With PBE0-D3(BJ)//ωB97X-D3(BJ), we obtain for gaseous ZrCl(NH2)3 (name: triamidochlorozirconium) (remark: not checked against measurements; the ion is at best metastable) an anion VDE of 0.93 eV.

With r2SCAN+rVV10, we obtain for the etch step (*Si)SiCl3 + H2O(g) → *SiH + SiCl3(OH)(g) (H2O breaking the last Si-Si back bond) on Si(111), with one H on each top Si atom (1.15 nm² cell) (remark: this method missed its lab check on barriers) an activation energy from the adsorbed state of 1.76 eV, a transition-state energy minus the sum of the isolated reactant energies of 1.55 eV, a reverse barrier height measured from the adsorbed product state of 2.50 eV and an overall reaction barrier, taken as the greatest climb from any state to a later one on the energy profile including desorption of 1.76 eV.

Calculations on the gas-phase reaction Ti(OMe)4(NCMe) → Ti(OMe)4 + MeCN (NCMe: acetonitrile) with ωB97M-V//PBE0-D3(BJ) (remark: not checked against measurements; a ligand is only loosely held) yield a reaction enthalpy for bond cleavage at 298 K of 22.4 kJ mol⁻¹, a ΔG_rxn at 298 K and 1 bar of -17 kJ mol⁻¹, a ΔG_rxn at 500 K and 1 bar of -46 kJ mol⁻¹ and a ΔG_rxn at 700 K and 1 bar of -75 kJ mol⁻¹.

Calculations on the gas-phase electron-impact dissociative ionization e + CF₃Cl → CF₃⁺ + Cl + 2e with PBE0-D3(BJ)//ωB97X-D3(BJ) yield a thermochemical reaction threshold ΔE(0 K) of 12.70 eV.

With a collision-limit estimate on CCSD(T)//PBE0-D3(BJ), we obtain for the gas-phase reaction NbCl5(PH3) → NbCl5 + PH3 (remark: not checked against measurements) a maximum possible log10 k∞ at 200 °C, k∞ in s⁻¹ of 11.4 and a maximum possible log10 k∞ at 300 °C, k∞ in s⁻¹ of 12.5.

Calculations on the gas-phase silylation Rh(EtCp)(CO)2 + SiH4 → Rh(SiH3)(CO)2 + EtCpH (EtCpH: 1-ethylcyclopentadiene) with ωB97M-V//ωB97X-D3(BJ) yield an Eckart κ(T) for the highest transition state at T = 100 °C of 1.8, an Eckart κ(T) for the highest transition state at T = 200 °C of 1.4, an Eckart κ(T) for the highest transition state at T = 300 °C of 1.3 and an Eckart κ(T) for the highest transition state at T = 400 °C of 1.2.

With a collision-limit estimate on ωB97M(2)//PBE0-D3(BJ), we obtain for the gas-phase reaction SiH3(CH2Ph) → SiH3 + CH2Ph (remark: not checked against measurements) a maximum possible log10 k∞ at 200 °C, k∞ in s⁻¹ of -17.0, a maximum possible log10 k∞ at 300 °C, k∞ in s⁻¹ of -10.8 and a maximum possible log10 k∞ at 400 °C, k∞ in s⁻¹ of -6.4.

Calculations on C on O's site next to N on O's site in monoclinic HfO2 (P21/c) (charge +2, spin 1/2, on the O site with 3 Hf at a mean 2.08 Å and the O site with 3 Hf at a mean 2.08 Å, about C1 symmetry, nucleus: Hf with 6 O at 2.03 to 2.21 Å and 1 N at 2.37 Å, 3.5 Å from the atom with the most spin) with DD-PBE0 on HSE06 geometries (remark: hardly checked against measurements for such a metal; the orbital term is left out, and may be large; the isotropic part lacks core polarization) yield a Hf-177 isotropic HFCC of 6.94 MHz and a dipolar ¹⁷⁷Hf hyperfine coupling constant T (A∥ = a_iso + 2T) of 1.55 MHz.